DFT results

r²SCAN predicts that NbPd4Au3 (I4/mmm) has an optical reflectivity R at 450 nm of 62 %, an optical reflectivity R at 550 nm of 69 %, an optical reflectivity R at 633 nm of 68 % and an optical reflectivity R at 650 nm of 66 %.

r²SCAN gives TaNb2Au (Cmmm) a density of states at the Fermi energy including spin-orbit interaction of 0.66 per eV per atom.

GW (G0W0 from r2SCAN) predicts that Ca2CuO2Br2 (I4/mmm) has a calculated smallest direct gap of 2.39 eV, a quasiparticle residue at the top of the valence band of 0.68 and a quasiparticle weight at the conduction band minimum of 0.66.

r2SCAN+rVV10 predicts that the 121Sb Mössbauer spectrum of LaSb (P4/mmm) has a Sb isomer shift δ (vs. InSb) of 0.32 mm/s, a quadrupole coupling eQV_zz at the Sb site of -11.81 mm/s, a Vzz(Sb) of 26.9 ×10²¹ V/m² and an asymmetry parameter of the electric field gradient at Sb of 0.00.

r²SCAN predicts that MnNiGa2 (P4/mmm) has a net spin moment of 0.76 μ_B/atom.

r²SCAN predicts that Mo2Fe3Si (P63/mmc) has a real part of the dielectric constant at a wavelength of 633 nm of -0.08 and an imaginary part of the dielectric function at 633 nm of 31.

r2SCAN+U gives K2MgPu3O12 (P-1) an average Bader volume of K of 23.1 Å3, an average Bader volume of Mg of 4.6 Å3, an average Bader volume of Pu of 13.5 Å3 and an average Bader volume of O of 16.5 Å3.

HSE predicts that Ba2Sr2Bi2Se (I4/mmm) has a calculated smallest direct gap of 0.96 eV, a calculated band gap with SOC of 0.50 eV and a calculated smallest direct gap including spin–orbit coupling (SOC) of 0.50 eV.